Formula  Case  Functional  Remark  F-C ICOHP (avg.), added F attached to 1 C [eV]  Average F–C ICOBI of added F atoms coordinated to 1 C
F-covered diamond(100) at 15.8 F atoms/nm², starting from the clean (2×1) symmetric-dimer surface  1.01 nm^2 surface supercell  r2SCAN+rVV10  from a provisional projection; r2SCAN+rVV10's magnetism here may be an artefact  -13.04  0.92